Simulation summary

formula & symmetry & functional & effective mass of electrons [m0] \\
\hline
TiSnS2Te2 & C2 & GGA-PBEsol & 0.67 \\
Bi$_{2}$S$_{2}$Te & C2/m & LDA (VWN) & 0.16 \\
BTaO$_{4}$ & F$\bar{4}$3m & LDA & 0.66 \\
K2TlInCl8 & I-4 & r2SCAN+rVV10 & 1.04 \\